HSE06 run on CsVF3 (Pm-3m) finished: theoretical energy gap = 4.9 eV
PBE run on Li2NiBN (Cmcm) finished: theoretical energy gap = 0.0 eV
PBE run on Fe7B3 (P63mc) finished: theoretical energy gap = 0.0 eV
HSE06 run on rhombohedral AgBiTe2 (R-3m) finished: theoretical energy gap = 0.3 eV; vs measured: AgBiTe2 (rocksalt (B1), Fm-3m): band gap = 0.3 eV